Simulation summary

Ce<sub>3</sub>Pm<sub>4</sub>YN<sub>8</sub> (R-3m, no. 166); DFT (r2SCAN); net moment without the 4f moments of Pm 0.00 μB per formula unit